Calculated properties

Crystal & Symmetry & System & Theory & Remark & Result \\
\hline
S7 Se1 W4 & P3m1, no. 156 & under +3.6% shear between [1-100] and [0001] & SevenNet-l3i5+D3(BJ) (machine-learned potential) & - & energy difference ΔE with respect to the unstrained lattice 0.641 meV/atom; shear stress τ 0.276 GPa \\
Ge7 Si5 & P3m1, no. 156 & +3% biaxial strain parallel to (10-10), zero out-of-plane strain & Tersoff (force field) & - & energy difference ΔE with respect to the unstrained lattice 23.43 meV/atom; average in-plane stress (tensile positive) 5.451 GPa \\
Au1 In1 Te2 & P3m1, no. 156 & - & PBE & - & electronic density of states near the Fermi level (within about 0.2 eV) 0.227 states/eV per atom \\
Hf1 Sn1 Te4 & - & two-dimensional crystal & PBE & - & E_vac − E_F 5.24 eV \\
In1 N3 Y2 & P-3m1, no. 164 & P = 10 GPa & PBE+D3(BJ)-ATM & - & theoretical direct band gap 1.950 eV \\
cubic Laves phase LaAl₂ & Fd-3m, no. 227 & - & PBEsol & - & volume per atom 21.8 Å^3/atom \\
Cl8 Hf1 Zr1 & P2, no. 3 & - & r2SCAN & doubtful & electron effective mass m* 5.90 m₀ \\
Cd4 Se1 Te3 & P-43m, no. 215 & ε_biax = +3% in the (111) plane & HSE06@PBE & - & theoretical E_gap 1.09 eV \\